DFT results

* NbW<sub>2</sub>Mo<sub>2</sub> in Fmmm, No. 69, (010) face, 6.7 Å film: GGA-PBEsol mean distance to the nearest neighbour 2.688 Å, distance between the film's outermost nuclei 4.643 Å, shortest distance between two atoms 2.656 Å
* ordered In<sub>0.5</sub>Ga<sub>0.5</sub>S in P-3m1, No. 164, sheet, 2 layers: PBE+D3(BJ) mean distance to the nearest neighbour 2.443 Å, height between the outermost atoms 12.86 Å, mean spacing of the layers 8.033 Å
* PtInGa in F-43m, No. 216, (110) face, 4.4 Å film: GGA-PBE mean distance to the nearest neighbour 2.584 Å, distance between the film's outermost nuclei 3.008 Å, shortest distance between two atoms 2.486 Å
* CdHg2Zn2Te5 in Cm, (010) surface, 8.8 Å film: LDA mean distance to the nearest neighbour 2.635 Å, distance between the film's outermost nuclei 7.301 Å, shortest distance between two atoms 2.544 Å